First-principles data

| formula | symmetry | case | functional | result |
|---|---|---|---|---|
| La2ScIn9 | P-3m1 | - | SevenNet-l3i5 (machine-learned potential) | lowest optical phonon at the zone centre (negative if imaginary) 33.67 cm⁻¹ |
| Ca2H2ClBr | P4mm, #99 | biaxially strained by -2% in the (001) plane | r²SCAN+D3(BJ) | calculated band gap 4.36 eV |